Calculated properties

DD-PBE0 on HSE06 geometries predicts that a pair made of Zr-site Al and O-site N (Al_{Zr}–N_{O}) in monoclinic ZrO2 (charge +1, spin 1/2, on the O site with 3 Zr at a mean 2.09 Å, about C1 symmetry, nucleus: Zr with 6 O at 2.03 to 2.30 Å and 1 N at 2.24 Å, 2.24 Å from the atom with the most spin) (remark: this charge is never the stable one; the isotropic part is numerically unsure by about 3 MHz; the isotropic part lacks core polarization) has an isotropic ⁹¹Zr hyperfine coupling a of 7.49 MHz.
r²SCAN on HSE06 geometries predicts that a pair made of Hf-site W and an O-site vacancy (W_{Hf}–V_{O}) in HfZrO4 (space group Pc) (polar orthorhombic phase, Hf and Zr in alternate (001) planes, charge +1, spin 1/2, on the O site with 2 Hf and 2 Zr at a mean 2.19 Å, about C1 symmetry, nucleus: Zr with 6 O at 2.06 to 2.23 Å, 3.41 Å from the atom with the most spin) (remark: hardly checked against measurements for such a metal; the isotropic part is numerically unsure by about 3 MHz; the isotropic part lacks core polarization; in a test radical the isotropic part was over 25% off the all-electron value) has an isotropic ⁹¹Zr hyperfine coupling a of 12.0 MHz.
PBEsol on HSE06 geometries predicts that a pair made of H in an interstitial position and H in an interstitial position (H_{i}–H_{i}) in zircon (ZrSiO4) (charge +1, spin 1/2, about C1 symmetry, nucleus: Zr with 8 O at 2.16 to 2.49 Å, with the most spin) (remark: hardly checked against measurements for such a metal; this charge is never the stable one; much of the isotropic part may be the PAW potential's error; the isotropic part is numerically unsure by about 3 MHz; the orbital term is left out, and may be large; the isotropic part lacks core polarization) has an isotropic ⁹¹Zr hyperfine coupling a of 94.0 MHz.